| crystal | space group | case | method | remark | bulk elastic modulus [GPa] |
|---|---|---|---|---|---|
| Ta₅Mn | Cmmm | - | SevenNet-l3i5 (machine-learned potential) | - | 203 |
| Sr₆SnSiO₂ | P4/mmm | periodic 1/1 multilayer | MACE-MPA-0 (machine-learned potential) | - | 46 |
| Ba₂MgCu₃P₄ | P4̄m2 | - | PET-OMAD-S (machine-learned potential) | - | 74 |
| CdHgSe2 | P-4m2 | 3 + 3 superlattice | r2SCAN | - | 51 |
| Nb₂CoIrSi₂ | P4̄m2 | periodic 1/1 multilayer | HSE06 | - | 222 |
| Ta₄W₂TiAl | P4/mmm | periodic 1/1 multilayer | PET-OMat-S (machine-learned potential) | - | 184 |
| Ti₆AlSn | P6̄m2 | periodic 1/1 multilayer | SevenNet-0 (machine-learned potential) | - | 111 |
| AgAuIn₄ | P6̄m2 | periodic 1/1 multilayer | HSE06 | - | 52 |
| Mg₄Co₂Zn₃Cd₃ | R3̄m | periodic 1/1 multilayer | MACE-MPA-0 (machine-learned potential) | - | 71 |
| LiCo₂Si | Fm3̄m | - | HSE12s | - | 198 |
| HfTiCu₃ | P4mm | periodic 1/1 multilayer | SevenNet-0 (machine-learned potential) | - | 136 |
| Hf₂SiGeO₈ | P2/c | periodic 2/2 multilayer | MACE-MPA-0 (machine-learned potential) | - | 208 |
| CoRu2Sb | P4/mmm | - | PET-OMat-S (machine-learned potential) | not the ground state | 185 |
| Ba₂AgIrS₄ | Amm2 | periodic 2/2 multilayer | PBEsol | - | 46 |
| InGaAs₂ | P3m1 | periodic 1/1 multilayer | r2SCAN | - | 62 |
| Pt2Ag | P-3m1 | - | r2SCAN | - | 208 |